{"compound": "orthorhombic LaInGa", "space_group": "Imma", "method": "DFT-r2SCAN", "absolute value of eQV_zz/h at the indium nucleus [MHz]": 20.8, "highest zero-field quadrupole resonance frequency of the In nuclei [MHz]": 3.36, "zz component of the Ga electric-field-gradient tensor in its principal axis system [×10²¹ V/m²]": -0.60, "gallium electric field gradient (EFG) asymmetry parameter": 0.92, "absolute value of eQV_zz/h at the gallium nucleus [MHz]": 2.49, "highest zero-field quadrupole resonance frequency of the Ga nuclei [MHz]": 1.41}
{"compound": "La3CoSiS7", "space_group": "P63", "method": "DFT-r2SCAN", "absolute value of eQV_zz/h at the cobalt nucleus [MHz]": 10.7, "highest zero-field quadrupole resonance frequency of the Co nuclei [MHz]": 2.29, "zz component of the Si electric-field-gradient tensor in its principal axis system [×10²¹ V/m²]": -0.96, "silicon electric field gradient (EFG) asymmetry parameter": 0.00}
{"compound": "MnNi7As2Te2", "space_group": "I4/mmm", "method": "DFT-r2SCAN", "absolute value of eQV_zz/h at the arsenic nucleus [MHz]": 43.1, "highest zero-field quadrupole resonance frequency of the As nuclei [MHz]": 21.5, "zz component of the Te electric-field-gradient tensor in its principal axis system [×10²¹ V/m²]": -1.83, "tellurium electric field gradient (EFG) asymmetry parameter": 0.00}
{"compound": "monoclinic CsRb2UO4", "space_group": "C2/m", "method": "r2SCAN+U", "absolute value of eQV_zz/h at the rubidium nucleus [MHz]": 25.9, "highest zero-field quadrupole resonance frequency of the Rb nuclei [MHz]": 13.9}
{"compound": "monoclinic CuAsF6", "space_group": "C2/m", "method": "DFT-r2SCAN", "absolute value of eQV_zz/h at the arsenic nucleus [MHz]": 0.665, "highest zero-field quadrupole resonance frequency of the As nuclei [MHz]": 0.362}
{"compound": "orthorhombic C8H16CuN2O5", "space_group": "Pmmn", "method": "r2SCAN+rVV10", "absolute value of eQV_zz/h at the copper nucleus [MHz]": 66.6, "highest zero-field quadrupole resonance frequency of the Cu nuclei [MHz]": 37.9}
{"compound": "monoclinic CsCuHfTeSe2", "space_group": "P2_1/m", "method": "r2SCAN+rVV10", "absolute value of eQV_zz/h at the copper nucleus [MHz]": 11.8, "highest zero-field quadrupole resonance frequency of the Cu nuclei [MHz]": 5.92, "zz component of the Hf electric-field-gradient tensor in its principal axis system [×10²¹ V/m²]": -9.66, "hafnium electric field gradient (EFG) asymmetry parameter": 0.12, "absolute value of eQV_zz/h at the hafnium nucleus [MHz]": 787, "highest zero-field quadrupole resonance frequency of the Hf nuclei [MHz]": 169}
{"compound": "BaZnPF", "space_group": "P4/nmm", "method": "DFT-r2SCAN", "absolute value of eQV_zz/h at the zinc nucleus [MHz]": 0.098, "highest zero-field quadrupole resonance frequency of the Zn nuclei [MHz]": 0.030, "zz component of the P electric-field-gradient tensor in its principal axis system [×10²¹ V/m²]": -1.42, "phosphorus electric field gradient (EFG) asymmetry parameter": 0.00, "zz component of the F electric-field-gradient tensor in its principal axis system [×10²¹ V/m²]": 1.24, "fluorine electric field gradient (EFG) asymmetry parameter": 0.00}
{"compound": "tetragonal Ca2Rh5Ga2Sn", "space_group": "P4/mbm", "method": "DFT-r2SCAN", "absolute value of eQV_zz/h at the gallium nucleus [MHz]": 3.46, "highest zero-field quadrupole resonance frequency of the Ga nuclei [MHz]": 1.76, "zz component of the Sn electric-field-gradient tensor in its principal axis system [×10²¹ V/m²]": 10.8, "tin electric field gradient (EFG) asymmetry parameter": 0.00}
{"compound": "BaSrLaBiO6", "space_group": "P-1", "method": "DFT-r2SCAN", "absolute value of eQV_zz/h at the strontium nucleus [MHz]": 46.9, "highest zero-field quadrupole resonance frequency of the Sr nuclei [MHz]": 7.81}
{"compound": "ScCo3Ru3P4", "space_group": "P-6m2", "method": "DFT-r2SCAN", "absolute value of eQV_zz/h at the cobalt nucleus [MHz]": 22.1, "highest zero-field quadrupole resonance frequency of the Co nuclei [MHz]": 4.57, "zz component of the Ru electric-field-gradient tensor in its principal axis system [×10²¹ V/m²]": 6.63, "ruthenium electric field gradient (EFG) asymmetry parameter": 0.95, "absolute value of eQV_zz/h at the ruthenium nucleus [MHz]": 73.8, "highest zero-field quadrupole resonance frequency of the Ru nuclei [MHz]": 19.7}
{"compound": "Mg14MnBi", "space_group": "Amm2", "method": "DFT-r2SCAN", "absolute value of eQV_zz/h at the bismuth nucleus [MHz]": 130, "highest zero-field quadrupole resonance frequency of the Bi nuclei [MHz]": 20.9}